Calculated properties

* manganese rhodium cobalt silicide MnRhCoSi [No. 216]: r²SCAN+rVV10 magnetization M 1.25 μB per atom